Computed values

Crystal	System	Method	Remark	Result
4H-SiC	fluorine–germanium complex (F_C–Ge_Si), 4H polytype, +1 charge state, at the C site with 4 Si neighbors at 1.89 Å and the Si site with 4 C neighbors at 1.89–1.90 Å	r2SCAN	such values missed their lab check	C 1s ΔBE (initial state, defective minus perfect crystal, 2-atom average at 3.1 Å from the defect center) 0.83 eV; Si 2p binding energy shift relative to defect-free bulk in the initial-state approximation (single atom 3.2 Å from the defect centre) 0.39 eV; initial-state ΔEB(Si 2p), defective minus perfect crystal, for a single atom 3.6 Å from the defect centre (lower signed value of 2 site types there) 0.19 eV; Si 2p BE shift vs. defect-free bulk in the initial-state approximation (single atom 3.6 Å from the defect centre, higher-valued of 2 environments at this distance) 0.47 eV; average initial-state C 1s core-level shift (CLS, binding-energy scale) from pristine bulk for 2 atoms in the shell 3.6 Å from the defect center, lower in value of the shell's 2 environments 0.43 eV; C 1s BE shift vs. defect-free bulk in the initial-state approximation (single atom 3.6 Å from the defect centre, higher-valued of 2 environments at this distance) 0.77 eV
cubic diamond (C)	aluminum–arsenic complex (Al_C–As_C), charge state +2	r2SCAN	such values missed their lab check; one k-point can split like atoms by about 0.3 eV	C 1s ΔBE (initial state, defective minus perfect crystal, 2-atom average at 4.0 Å from the defect center) 1.60 eV